According to PBEsol, rhombohedral Al2AsP [R3m] has an electron band mass of 0.31 m0.
According to PBE+D3(BJ), trigonal Mo2Se7TeW2 [P3m1] (+2% (0001) biaxial strain) (remark: doubtful) has an electron band mass of 0.61 m0.
At the GFN1-xTB (tight binding) level, tetragonal GeN8Si5 [I-4] ((100) plane strained biaxially by +4.5%, remaining dimensions unchanged) shows an electron band mass of 0.76 m0.
At the mBJ level, rhombohedral GaP [R-3m] (-1.6% (10-10) biaxial strain) (remark: doubtful) shows an electron band mass of 0.32 m0. Experimentally, GaP (F-43m) has an electron mass of 0.25 m_e (n-type, cyclotron mass, B along [100], pulsed-field cyclotron resonance).
According to AM05, rhombohedral ClLiPY [R3m] ((0001) plane strained biaxially by +2.25%, remaining dimensions unchanged) has an electron band mass of 0.87 m0.
At the PBE level, YGa2Al3N6 [P3m1] (+3% biaxial strain in the (11-20) plane) shows an electron band mass of 0.21 m0.
At the PBE level, AlSc2Ga3N6 [P3m1] shows an electron band mass of 0.43 m0.
At the PBEsol level, monoclinic Al2As3GaInP [Pm] (+0.5% (001) biaxial strain) shows an electron band mass of 0.09 m0.